DFT results

We ran HSE on an O vacancy near the interface of amorphous Al2O3 on amorphous SiO2 (5.2 Å into the amorphous Al2O3 from interface 1, at a site bonded to 4 Al) (remark: one site in one model; a nearby site is lower; a lower state of another sort isn't counted; includes a wider rearrangement of the stack; a lower structure may be missing; this method missed its lab check) and found that its E$_t$ − E$_v$ (+2/0), a-Al$_2$O$_3$ is 4.27 eV, its trap depth below the conduction band of amorphous Al$_2$O$_3$, +2/0 transition is 1.17 eV, its E$_t$ − E$_v$ (+2/0), a-SiO$_2$ is 4.78 eV and its trap depth below the conduction band of amorphous SiO$_2$, +2/0 transition is 2.69 eV.